Computed values

DFT-r2SCAN predicts that Cd2 Sc1 [No. 63] has a density of 6.95 g/cm³, an energy above competing phases of 67 meV/atom, a cohesive energy of 2.27 eV/atom and a states at Fermi level of 0.40 per eV per atom.

r2SCAN+rVV10 predicts that Cd2 Cu1 In1 S4 [No. 121] has a density of 4.82 g/cm³, an energy above competing phases of 10 meV/atom and a cohesive energy of 3.42 eV/atom.

DFT-r2SCAN predicts that Bi1 Mo1 O4 [No. 52] has a density of 7.54 g/cm³, an energy above competing phases of 54 meV/atom and a cohesive energy of 4.99 eV/atom.

DFT-r2SCAN gives O4 Pb1 Si1 Sr1 [No. 19] a density of 6.26 g/cm³, an energy above competing phases of -9 meV/atom and a cohesive energy of 5.65 eV/atom.

DFT-r2SCAN gives Al2 Ge1 Mn3 [No. 12] a density of 5.82 g/cm³, an energy above competing phases of 21 meV/atom, a cohesive energy of 3.70 eV/atom and a states at Fermi level of 0.41 per eV per atom.

DFT-r2SCAN predicts that Bi2 S6 Ta3 [No. 193] has a density of 7.68 g/cm³, an energy above competing phases of -38 meV/atom, a cohesive energy of 5.22 eV/atom and a states at Fermi level of 0.30 per eV per atom.

r2SCAN+rVV10 predicts that AgCd3(H2PO3)8·4H2O [No. 1] has a density of 3.00 g/cm³, an energy above competing phases of 56 meV/atom and a cohesive energy of 4.09 eV/atom.

DFT-r2SCAN gives C1 Rh3 Y1 [No. 221] a density of 9.51 g/cm³, an energy above competing phases of 8 meV/atom, a cohesive energy of 6.16 eV/atom and a states at Fermi level of 0.09 per eV per atom.

r2SCAN0 gives Lu8 O24 V1 Y7 [No. 164] a density of 7.17 g/cm³ and an energy above competing phases of 130 meV/atom.

DFT-r2SCAN predicts that Ba5 Bi3 O1 [No. 140] has a density of 6.25 g/cm³, an energy above competing phases of 3 meV/atom and a cohesive energy of 3.78 eV/atom.

In the lab, Na3Sb (P63/mmc) shows a density of 2.68 g/cm³ (hexagonal, calculated from X-ray cell). r2SCAN+rVV10 predicts that Na3As-type trisodium antimonide has a density of 2.77 g/cm³, an energy above competing phases of -83 meV/atom and a cohesive energy of 2.12 eV/atom.

As measured, Sr (Fm-3m) has a cohesive energy of 39.1 kcal/mol (298 K). As measured, Sr (α, Fm-3m) has a density of 2.6 g/cm³ (300 K). DFT-r2SCAN gives Sr [Fm-3m] (no spin) a density of 2.56 g/cm³, a cohesive energy of 1.79 eV/atom and a states at Fermi level of 1.539 per eV per atom.

When CaSiO3 (P-1) is measured, the density is 2.92 g/cm³ (β (wollastonite)). DFT-r2SCAN predicts that monocalcium silicate-walstromite has a density of 3.08 g/cm³, an energy above competing phases of 14 meV/atom and a cohesive energy of 6.30 eV/atom.

r2SCAN+U predicts that Ga1 Mg1 O4 V1 [No. 91] has a density of 4.81 g/cm³ and an energy above competing phases of -11 meV/atom.

r2SCAN+U gives Li3 Mn3 O10 Ti2 [No. 2] a density of 3.95 g/cm³ and an energy above competing phases of 55 meV/atom.

r2SCAN+D4 gives Nb2 Pt1 S7 [No. 12] a density of 5.08 g/cm³, an energy above competing phases of 56 meV/atom and a states at Fermi level of 0.11 per eV per atom.

DFT-r2SCAN predicts that Sc5Rh2Ga4 [Pbam] has a density of 5.91 g/cm³, an energy above competing phases of 29 meV/atom, a cohesive energy of 4.66 eV/atom and a states at Fermi level of 0.53 per eV per atom.

r2SCAN+rVV10 gives D019 WIr3 a density of 22.04 g/cm³, an energy above competing phases of -67 meV/atom, a cohesive energy of 8.17 eV/atom and a states at Fermi level of 0.49 per eV per atom.

r2SCAN+rVV10 gives NaC6H3O5N2·H2O [C2] a density of 1.92 g/cm³, an energy above competing phases of 485 meV/atom and a cohesive energy of 4.75 eV/atom.

DFT-PBEsol predicts that Ag3 Ba4 Mg1 [No. 25] has a density of 5.17 g/cm³, an energy above competing phases of 24 meV/atom and a states at Fermi level of 0.79 per eV per atom.

DFT-r2SCAN predicts that CdSnAsP [I212121] has a density of 5.21 g/cm³, an energy above competing phases of 4 meV/atom and a cohesive energy of 2.82 eV/atom.

DFT-r2SCAN gives Ho2 Tl3 [No. 83] a density of 11.84 g/cm³, an energy above competing phases of 17 meV/atom and a states at Fermi level of 0.48 per eV per atom.

DFT-r2SCAN predicts that Hf24C8P8H [No. 25] (non-spin-polarized) has a density of 12.08 g/cm³, a cohesive energy of 7.05 eV/atom and a states at Fermi level of 0.331 per eV per atom.

DFT-r2SCAN gives Al1 Ga1 O4 Zn1 [No. 95] a density of 5.44 g/cm³ and a cohesive energy of 5.20 eV/atom.